Simulation summary

crystal	space group	system	functional	remark	result	measured
rhombohedral SiSb2Te4	No. 166	ordered, space group R-3m, 20% unlike pairs	SCAN+rVV10	doubtful: it includes the strain energy of another functional's geometry	configurational energy relative to the ordered R-3m structure containing 40% unlike pairs 13.71 meV atom⁻¹	-
monoclinic Ta6Te	No. 15	-	GGA-PBEsol	-	lowest zone-centre optic mode frequency (negative when imaginary) 41.84 cm⁻¹	-
orthorhombic DyEu2Fe6Sn5	No. 71	-	PBE+U	-	ΔH_f -0.17 eV/atom	-
monoclinic C2H9N4Te4P	No. 9	-	rVV10	-	electron effective mass 0.98 m0	-
tetragonal CrPt3	No. 139	-	mBEEF	-	magnetization M 0.69 μB/atom	CrPt3 (Cu3Au type, Pm-3m): saturation moment per atom = 0.545 μB (0 K, ordered state)
hexagonal BaCo2Ge	No. 194	pressurized to 1.5 GPa	r²SCAN	-	density of states within about 0.2 eV of the Fermi energy 0.321 states/eV per atom; spin polarization near the Fermi level -17.77 %; largest on-site spin moment 1.755 μB	-
tetragonal Cd2Hg2ZnTe5	No. 119	-	GGA-PBEsol	without LO-TO splitting	highest phonon wavenumber at q = 0 (without LO–TO splitting) 169 cm⁻¹	-
tetragonal Cd3SeTe2	No. 139	pressurized to 3 GPa	PET-OMat-S (machine-learned potential)	-	V/N 25.8 Å³/atom	-
tetragonal FeSbO4	No. 109	-	HSE	-	V/N 11.0 Å³/atom	-
tetragonal Cs2BaF4	No. 139	-	vdW-DF	-	ΔH_f -3.51 eV/atom	-
V5C4N	R-3m	on the lattice of Nb5C4N	GGA-PBEsol	-	magnetization M 0.11 μB/atom	-
In3S4	Cmmm	on the lattice of Sc3S4	r²SCAN	-	nearest-neighbor distance averaged over all atoms 2.582 Å; mean bond length between the In site and its 6 nearest neighbours 2.598 Å	-